First-principles data

bare TiN(100) surface, tricarbonyl(trimethylenemethane)ruthenium adsorbed on a full inhibitor layer of benzoic acid (bound by PhCOOH → C7H5O2* + ½ H2; 5.6 per nm²), less one molecule per cell,, A = 1.78 nm² per cell / r²SCAN+rVV10 / shortest distance from the molecule's O to an inhibitor's H 2.58 Å / precursor Ru height above the top non-hydrogen atom of the undisturbed layer 3.5 Å / adsorbate net charge from Bader analysis -0.01 e